Computed values

| Formula | System | Functional | Remark | Nuclear quadrupole coupling constant C_Q of ⁷¹Ga [MHz] |
|---|---|---|---|---|
| InGaZnO4 (amorphous, low density, 4.75 g/cm³) | Ga atom (bonded to 4 O at 1.78 to 1.92 Å), quenched sample no. 5, free of defects | r²SCAN with semicore states | such values missed their lab check; a learned potential made the glass | -23.0 |